Calculated properties

1. a free-standing (111) film of 8 cation layers cut from cubic P-43m HfO2, bare, held to its symmetry: r2SCAN+rVV10 (remark: not checked against measurements; keeps its phase only while its symmetry is held; the k-mesh can miss a band edge) surface ionization potential on the side where the vacuum level lies higher 7.07 eV, ionization energy (IE) on the side with the lower vacuum energy 7.03 eV, higher-vacuum-level-side electron affinity 2.73 eV, χ (surface with lower E_vac) 2.69 eV, calculated band gap (counting any surface states) 4.34 eV
2. substrate-free Hf0.5Zr0.5O2 film 5 cation layers thick, cut parallel to the (111) plane of the monoclinic P21/c crystal, Hf and Zr in alternate planes, at +1.5% biaxial strain, bare: one-shot HSE06 on r2SCAN+rVV10 orbitals and geometries (remark: this method missed its lab check; the k-mesh can miss a band edge) depth of the bulk valence band maximum below the average of the two surface vacuum levels 7.87 eV
3. a free-standing (001) film of 6 cation layers cut from polar orthorhombic (Pca21) ZrO2, polar axis c, 1×2 cell, with 1 × (OH⁻ added on the positive face and H⁺ added on the negative face) per 53 Å² cell: HSE06 on r2SCAN+rVV10 geometries (remark: not checked against measurements; sensitive to the arrangement of H; the k-mesh can miss a band edge) ionization energy at the positive polar face 8.78 eV, VBM depth below the vacuum level of the negative polar face 7.47 eV, P+ surface electron affinity 3.73 eV, EA (negative polar face) 2.42 eV, calculated band gap (counting any surface states) 5.05 eV